DFT results

According to DFT (PBEsol), the YAlO3(0 1 0) surface (Pmc21) (11.3 Å thin film) has a surface energy of 1.36 J/m². At the hybrid DFT (HSE06) level, the (10-10) surface of FeAl6Ge2 (P-62m) (17.5 Å film) (remark: doubtful: it includes the strain energy of another functional's geometry) shows a surface energy of 0.72 J/m². According to SevenNet-0 (machine-learned potential), the (100) surface of La3Ni7Cu2 (C2/m) (8.2 Å film) has a surface energy of 1.17 J/m². At the DFT (r2SCAN) level, the CrMoCN(11-20) surface (P-3m1) (6.9 Å thin film) (remark: doubtful) shows a surface energy of 2.86 J/m². According to MS2, the rock-salt NaCl(0 0 1) surface (Fm-3m) (14.0 Å thin film) has a surface energy of 0.20 J/m². In the lab, it shows a surface energy of 0.3 J/m² ((001) face, extrapolated to 0 K, cleavage or contact angle). At the N12 level, the HfNbNiSi2(0 1 0) surface (C2/m) (3.8 Å thin film) (remark: doubtful: it includes the strain energy of another functional's geometry) shows a surface energy of 2.78 J/m². At the SevenNet-l3i5 (machine-learned potential) level, the Ba2TmCu3O6(1 0 1) surface (P4/mmm) (7.3 Å thin film) shows a surface energy of 0.77 J/m². According to MACE-MPA-0 (machine-learned potential), the ThTlTe2Br(0 0 1) surface (P21/m) (9.1 Å thin film) has a surface energy of 0.06 J/m². According to SCAN+rVV10, the (11-20) surface of Sn2AsTe (R3m) (8.2 Å film) (remark: doubtful: it includes the strain energy of another functional's geometry) has a surface energy of 0.50 J/m². At the HISS level, the MnIr4(1 1 0) surface (I4/m) (8.5 Å thin film) (remark: not the ground state; doubtful: it includes the strain energy of another functional's geometry) shows a surface energy of 3.41 J/m². At the MACE-MPA-0 (machine-learned potential) level, the Cs3PtO4(1 0 0) surface (I4/mmm) (16.8 Å thin film) shows a surface energy of 0.40 J/m². At the DFT (r2SCAN) level, the La6PS5(0 1 0) surface (C2/m) (18.6 Å thin film) shows a surface energy of 1.01 J/m². According to r2SCAN+SOC, the Rb2NaIrBr6(10-10) surface (P-3m1) (12.7 Å thin film) has a surface energy of 0.11 J/m². According to DFT (LDA), the SrAu4ZnIn(1 0 0) surface (I-4m2) (3.5 Å thin film) (remark: doubtful: it includes the strain energy of another functional's geometry) has a surface energy of 1.34 J/m². According to hybrid DFT (HSE06), the (110) surface of HfNbN2 (Pbcm) (8.0 Å film) (remark: doubtful: it includes the strain energy of another functional's geometry) has a surface energy of 2.49 J/m². According to DFT (r2SCAN), the Rh2Co3(10-11) surface (R-3m) (4.5 Å thin film) has a surface energy of 2.35 J/m². At the PET-OMat-S (machine-learned potential) level, the CsTlZn2Sb2(11-20) surface (P-3m1) (9.0 Å thin film) shows a surface energy of 0.25 J/m². According to hybrid DFT (HSE06), the Sc5Co2In4(1 0 0) surface (Pbam) (11.2 Å thin film) (remark: doubtful: it includes the strain energy of another functional's geometry) has a surface energy of 1.35 J/m². According to DFT (r2SCAN), the Sr2GeO4(1 1 0) surface (P21/m) (7.9 Å thin film) has a surface energy of 1.01 J/m². According to hybrid DFT (HSE06), the MnNiSn(1 1 0) surface (F-43m) (6.1 Å thin film) (remark: doubtful: it includes the strain energy of another functional's geometry) has a surface energy of 1.18 J/m². According to SOGGA, the VNi3(0 0 1) surface (Pmmn) (8.7 Å thin film) has a surface energy of 2.77 J/m². At the r2SCAN+D4 level, the AcGaF6(11-20) surface (R-3m) (10.7 Å thin film) shows a surface energy of 0.54 J/m². At the hybrid DFT (HSE06) level, the Ru2IrSi3(1 0 1) surface (P4/mmm) (8.4 Å thin film) (remark: doubtful: it includes the strain energy of another functional's geometry) shows a surface energy of 1.88 J/m². At the hybrid DFT (HSE06) level, the Pt6Zn8Al(10-11) surface (R-3) (11.7 Å thin film) (remark: doubtful: it includes the strain energy of another functional's geometry) shows a surface energy of 1.27 J/m². At the hybrid DFT (HSE06) level, the Nb2MnPd(1 1 0) surface (P4/mmm) (8.1 Å thin film) (remark: doubtful: it includes the strain energy of another functional's geometry) shows a surface energy of 2.33 J/m². According to PET-OMat-S (machine-learned potential), the PtAu3(1 1 0) surface (Pmmm) (11.6 Å thin film) has a surface energy of 0.87 J/m². At the PET-MAD-S 1.6+D3(BJ) (machine-learned potential) level, the (010) surface of CsKC2 (Pnma) (14.6 Å film) shows a surface energy of 0.39 J/m². At the PET-MAD-S 1.6 (machine-learned potential) level, the Cu5Al4(1 1 0) surface (I4/mmm) (16.7 Å thin film) shows a surface energy of 1.46 J/m². At the DFT (r2SCAN) level, the Sr2Bi2O2Te3(0 1 0) surface (C2/m) (6.4 Å thin film) shows a surface energy of 0.68 J/m². At the DFT (PBEsol) level, the Hf4C2AsS(11-20) surface (P-6m2) (8.4 Å thin film) shows a surface energy of 2.46 J/m². At the r2SCAN+SOC level, the TiTa(1 0 0) surface (P4/nmm) (14.7 Å thin film) shows a surface energy of 2.14 J/m². At the EAM (force field) level, the PtAuAg2(11-20) surface (P-6m2) (7.0 Å thin film) shows a surface energy of 1.43 J/m².